PdSeS (space group Pca21), (001) plane strained biaxially by -0.75% by rVV10 → distance from Pd to its farthest first-shell neighbor 2.503 Å, out-of-plane strain normal to (001) 0.310 %
PtPdGeSi (space group Pm), (010) plane strained biaxially by +3% by GGA-PBEsol → distance from Pd to its farthest first-shell neighbor 3.151 Å, out-of-plane strain normal to (010) -4.431 %
PdPt2Ni (space group Pmmm), uniaxial strain ε = -1.2% along [010] by GGA-PBE → distance from Pd to its farthest first-shell neighbor 2.786 Å, mean strain normal to the load axis 0.494 %
Co2Pd (space group Immm), (001) plane strained biaxially by -1.5% by GGA-PBEsol → distance from Pd to its farthest first-shell neighbor 2.585 Å, out-of-plane strain normal to (001) 1.592 %
MnCoPdNi (space group Pmm2), (001) plane strained biaxially by -1% by GGA-PBE → distance from Pd to its farthest first-shell neighbor 2.759 Å, out-of-plane strain normal to (001) 0.835 %
PtPdSi (space group Amm2), (001) plane strained biaxially by -0.8% by GGA-PBEsol → distance from Pd to its farthest first-shell neighbor 2.840 Å, out-of-plane strain normal to (001) 1.190 %
FeCoPdNi (space group Pmmm), uniaxial strain ε = +1.5% along [010] by GGA-PBEsol → distance from Pd to its farthest first-shell neighbor 2.588 Å, mean strain normal to the load axis -0.556 %
MnP-type palladium monogermanide (space group Pnma), (010) plane strained biaxially by +1% by GGA-PBEsol → distance from Pd to its farthest first-shell neighbor 2.981 Å, out-of-plane strain normal to (010) -1.666 %